crystal  space group  functional  bulk modulus [GPa]
C12H10N2PtS2  #15  r2SCAN+rVV10  12
strontium calcium tin nitride SrCa6Sn3N2  #65  r2SCAN  50
La-Ga-Bi compound La5GaBi2  #55  r2SCAN+rVV10  45
calcium gallium germanide Ca5GaGe2  #140  r2SCAN  38
LaZrTe3  C2/m  r2SCAN+rVV10  49
Sc-Hf-Ni compound ScHf3Ni4  #6  r2SCAN  145
Ta2IrSe6  C2/m  r2SCAN+rVV10  41
Hf-Fe-Rh compound Hf5FeRh4  #123  r2SCAN  176